Crystal; System; Method; Remark; log10(k/s⁻¹) from the adsorbed state at 250 °C
amorphous HfO2 with 6.7 OH per nm²; "reaction [C6H4FN]H* + Hf(NMe2)4 → [C6H4FN]Hf(NMe2)3* + HNMe2 (Hf(NMe2)4 = tetrakis(dimethylamido)hafnium) at a full inhibitor layer of FC6H4NH2 (bound by FC6H4NH2 + OH* → C6H5NF* + H2O; 3.3 per nm²), 1.19 nm² cell, gas at 10 Pa"; transition-state theory on HSE06-D3(BJ)//r²SCAN+rVV10; "not checked against measurements; an unconfirmed saddle; one patch of a glass that a learned potential made; other bonds change too; with estimated vibrations"; 0.0